{"formula": "Li2BaSiO4", "sg": "I-42m", "xc": "DFT (PBEsol)", "enthalpy of formation [eV per atom]": -2.70}
{"formula": "orthorhombic ZnHg4Se4Te", "sg": "Imm2", "xc": "AM05", "remark": "doubtful: it includes the strain energy of another functional's geometry", "enthalpy of formation [eV per atom]": -0.31}
{"formula": "rhombohedral CuScS2", "sg": "R-3m", "xc": "r2SCAN meta-GGA", "enthalpy of formation [eV per atom]": -1.41}
{"formula": "NaN3", "sg": "R-3m", "experimental value": "formation enthalpy = 5.1 kcal/mol, or 0.0553 eV/atom", "xc": "DFT-LDA", "enthalpy of formation [eV per atom]": -0.32}